| Formula | Method | Total-energy change for the migration step [eV] | Em [eV] |
|---|---|---|---|
| O hopping along Si⁰-Sn(for Si²⁺)-CH2(for O) at a Si(001)/SiO2 interface, model A (entry 10: Si-Si 2.37 Å, Si-O-Si 138°) | PET-MAD (a learned potential) | 1.11 | 2.84 |
| O hopping along Si⁰-Si²⁺-O at a Si(001)/SiO2 interface, model B (entry 39: Si-Si 2.33 Å, Si-O-Si 147°) | PET-MAD (a learned potential) | 5.59 | 5.59 |
| Si⁰–Si²⁺–O migration pathway for beryllium at the interface between (001) silicon and SiO2 (strain +8.0%, charge state +1, model A, entry 20: Si–Si = 2.36 Å, Si–O–Si = 139°) | HSE06 (VASP, on a learned potential's structure) | -0.744 | 1.61 |
| Si migration along B–Si³⁺–O at the Si(001)/SiO2 interface (B substituting for Si⁰, model A, entry 25, d(Si–Si) = 2.34 Å, ∠Si–O–Si = 140°) | PET-MAD (a learned potential) | -0.326 | 0.727 |
| P diffusion path Ge–O–Si⁴⁺ in model A of the +4.4%-strained Si(110)/SiO2 interface (Ge on a Si²⁺ site, across site 32, ∠Si–O–Si = 157°) | PET-MAD (a learned potential) | 0.542 | 0.816 |
| S hopping along Si²⁺-O-Si⁴⁺ at a Si(001)/SiO2 interface, model A (across 29: Si-O-Si 171°) | r2SCAN (VASP, relaxed) | 0.338 | 0.698 |
| O hopping along Si⁰-Si²⁺-SiH2(for O) at a thick Si(001)/SiO2 interface, model F (entry 52: Si-Si 2.33 Å, Si-O-Si 155°) | PET-MAD (a learned potential) | -0.375 | 2.02 |
| N hopping along O-Si⁴⁺-O in amorphous SiO2 with an oxygen vacancy (around 13: Si-O-Si 120° and 151°) | PET-MAD (a learned potential) | -0.707 | 1.49 |
| Si diffusion across the Si²⁺-O-Si²⁺ bridge with its first Si²⁺ replaced by Ge at the SiO2/Si(001) interface (model A, site 10, Si-O-Si bond angle 139°, strain +8.0%) | PET-MAD (a learned potential) | 0.868 | 1.99 |
| Si hopping along O-Si⁴⁺-O in amorphous SiO2, model G (around 77: Si-O-Si 133° and 142°) | HSE06 | 0.300 | 1.61 |
| C migration along O-Si⁴⁺-O in a-SiO2 under +0.2% strain (model A, around site 2, Si-O-Si angles 119° and 171°) | HSE06 | 0.304 | 2.74 |
| As hopping along Si⁰-Ge(for Si³⁺)-O at a Si(110)/SiO2 interface, model A (entry 1: Si-Si 2.33 Å, Si-O-Si 125°) with charge -1 | PET-MAD (a learned potential) | -0.704 | 0.28 |